Computed values

Q: What does GGA-PBEsol give for Bi8O9Se3 (#44)?
A: The density ρ is 9.30 g/cm^3.

Task: estimate the r²SCAN+rVV10 result for CaSiP2 (#43).
Answer: density ρ 2.50 g/cm^3, E_compound − E_competing phases 22 meV per atom and crystal binding energy relative to isolated atoms 4.34 eV/atom